Computed values

* B$_{3}$GaP$_{4}$ (P3m1, No. 156): r²SCAN ρ$_{calc}$ 3.452 g/cc, average nearest-neighbor distance ⟨d$_{NN}$⟩ 2.018 Å, a-axis length 3.337 Å, c lattice constant 11.28 Å, mean distance between the boron site and the 4 closest atoms 2.019 Å